According to SCAN+rVV10, the (001) surface of LaAu (space group Pnma) (11.8 Å film) (remark: doubtful: it includes the strain energy of another functional's geometry) has a surface energy of 1.2 J/m2. According to r²SCAN, a (001)-oriented surface of Pt2Pd8Sn (space group C2/m) (17.8 Å thick film) has a surface energy of 2.0 J/m2. At the HSEsol level, the (10-10) surface of RuCo3 (space group P-3m1) (6.7 Å film) (remark: doubtful: it includes the strain energy of another functional's geometry) shows a surface energy of 2.3 J/m2. At the HSEsol+SOC level, a (110)-oriented surface of RuPdAs (space group F-43m) (10.1 Å thick film) (remark: doubtful: it includes the strain energy of another functional's geometry) shows a surface energy of 1.7 J/m2. At the SevenNet-0 (machine-learned potential) level, a (11-20)-oriented surface of Ba2MgAu6Si (space group R-3m) (13.5 Å thick film) shows a surface energy of 0.5 J/m2. According to HSEsol, a (10-10)-oriented surface of La3RuIn (space group P6_3/mmc) (19.5 Å thick film) (remark: doubtful: it includes the strain energy of another functional's geometry) has a surface energy of 0.7 J/m2. According to MEAM (force field), a (100)-oriented surface of MnFe7 (space group Cmmm) (6.9 Å thick film) has a surface energy of 2.4 J/m2. At the HSE level, the (100) surface of InMnF3 (space group Ama2) (8.1 Å film) (remark: not the ground state; doubtful: it includes the strain energy of another functional's geometry) shows a surface energy of 0.2 J/m2.